r2SCAN+D3(BJ)-ATM gives a neutral Te monovacancy (VTe) in CsLaTe2 (R-3m, no. 166) (28-atom host supercell, chemical potentials taken from the elemental phases) a defect formation energy of 4.5 eV.

HSE06 predicts that a RuRh2Pt6(010) slab (C2/m, no. 12) (3.9 Å slab) has a work function of 5.7 eV.